First-principles data

Na₃Li₂CaNbNiAs₄ (P1) / r²SCAN+rVV10 / density 4.00 g/cm³ / decomposition energy (negative if stable) 34 meV/atom / cohesive energy (E_coh) 3.48 eV per atom
KVCl₆ (C2/c) / r²SCAN+rVV10 / density 2.63 g/cm³ / decomposition energy (negative if stable) 15 meV/atom / cohesive energy (E_coh) 3.27 eV per atom
half-Heusler TiNiGe (F-43m) / DFT (PBEsol) / density 6.81 g/cm³ / decomposition energy (negative if stable) -91 meV/atom; vs experimental value: TiNiGe (NiTiSi type, Pnma): density = 7.11 g/cm³ (293 K, X-ray density, X-ray diffraction)
TiMo₂Sb₃Te₄ (Fmm2) / r²SCAN+rVV10 / density 8.17 g/cm³ / cohesive energy (E_coh) 3.85 eV per atom
AgMg₂ScS₄ (I4/mmm) / r²SCAN+rVV10 / density 3.72 g/cm³ / decomposition energy (negative if stable) 56 meV/atom / cohesive energy (E_coh) 4.43 eV per atom
CaPdO₃ (Cmcm) / r²SCAN+rVV10 / density 5.83 g/cm³ / decomposition energy (negative if stable) 8 meV/atom / cohesive energy (E_coh) 4.79 eV per atom
Bi4Ti3O12 (I-43d) / DFT (r2SCAN) / density 6.19 g/cm³ / decomposition energy (negative if stable) 34 meV/atom / cohesive energy (E_coh) 5.27 eV per atom; vs experimental value: Bi4Ti3O12 (phase not stated): density = 7.85 g/cm³ (298 K, orthorhombic crystals)
HgBeTe₂ (I4̄2d) / DFT (r2SCAN) / density 6.85 g/cm³ / decomposition energy (negative if stable) 19 meV/atom / cohesive energy (E_coh) 2.51 eV per atom
chalcopyrite BeGeAs₂ / r²SCAN+rVV10 / density 4.91 g/cm³ / decomposition energy (negative if stable) -66 meV/atom / cohesive energy (E_coh) 3.76 eV per atom
La4Al4Ge6Si12O13 (Immm) / DFT (r2SCAN) / density 4.47 g/cm³ / decomposition energy (negative if stable) 68 meV/atom / cohesive energy (E_coh) 5.66 eV per atom
LiRu₂Ir₂Pd (P4/mmm) / DFT (r2SCAN) / density 14.23 g/cm³ / decomposition energy (negative if stable) 238 meV/atom / cohesive energy (E_coh) 5.36 eV per atom / N(EF) 0.83 per eV per atom
ZnGa₂SnN₄ (P4̄2m) / DFT (r2SCAN) / density 6.37 g/cm³ / decomposition energy (negative if stable) 24 meV/atom / cohesive energy (E_coh) 4.04 eV per atom
CaHf₃B₈ (P6/mmm) / DFT (r2SCAN) / density 8.87 g/cm³ / decomposition energy (negative if stable) 87 meV/atom / cohesive energy (E_coh) 6.72 eV per atom / N(EF) 0.15 per eV per atom
Al₂Mo₃O₁₂ (Ia3̄d) / DFT (r2SCAN) / density 3.72 g/cm³ / decomposition energy (negative if stable) 80 meV/atom / cohesive energy (E_coh) 5.80 eV per atom
TiV₂C₃ (P2₁/m) / DFT (r2SCAN) / density 5.55 g/cm³ / decomposition energy (negative if stable) 41 meV/atom / cohesive energy (E_coh) 6.83 eV per atom / N(EF) 0.40 per eV per atom
Li₂SrO (P4/nmm) / DFT (r2SCAN) / density 2.58 g/cm³ / decomposition energy (negative if stable) 21 meV/atom / cohesive energy (E_coh) 3.41 eV per atom / N(EF) 0.24 per eV per atom
Ag₂ZnO₂ (C2/c) / DFT (r2SCAN) / density 6.26 g/cm³ / decomposition energy (negative if stable) 98 meV/atom / cohesive energy (E_coh) 3.22 eV per atom
TiSnO3 (R-3c) / r²SCAN+rVV10 / density 6.02 g/cm³ / cohesive energy (E_coh) 5.82 eV per atom
K₂RuSnH₆ (Fm3̄m) / DFT (r2SCAN) / density 4.00 g/cm³ / decomposition energy (negative if stable) 207 meV/atom / cohesive energy (E_coh) 2.59 eV per atom
Cu₃VO₄ (I4̄2m) / r²SCAN+U / density 5.52 g/cm³
Rb₃CuO₂ (P4₁2₁2) / r²SCAN+U / density 4.17 g/cm³ / decomposition energy (negative if stable) 8 meV/atom
Ag₃Pb₂Ge₃As₆ (I4̄3m) / DFT (r2SCAN) / density 7.08 g/cm³ / decomposition energy (negative if stable) 5 meV/atom / cohesive energy (E_coh) 3.14 eV per atom
KMgInS₃ (Cmcm) / vdW-DF3-opt2 / density 3.08 g/cm³ / decomposition energy (negative if stable) 96 meV/atom
Sr₈MnGe (P4/nmm) / DFT (r2SCAN) / density 2.91 g/cm³ / cohesive energy (E_coh) 2.32 eV per atom / N(EF) 0.44 per eV per atom